aqueous [GeOF2]²⁻, trigonal pyramidal, singlet / B3LYP-D4/C-PCM with no outer waters / zero-point vibrational energy: 12.4 kJ/mol / coordination number of Ge: 3